Computed values

Crystal & Symmetry & Functional & Bulk modulus [GPa] \\
\hline
MgCdO2 & P4/nmm & rev-vdW-DF2 & 141 \\